formula, symmetry, system, method, avg. NN distance rNN [Å], film thickness t from the outermost nuclear positions [Å], minimum atomic pair distance r_min [Å]
RbLuOS, "R3m, No. 160", "(11-20) surface, t_film = 7.4 Å", DFT-PBE, 2.388, 8.331, 2.089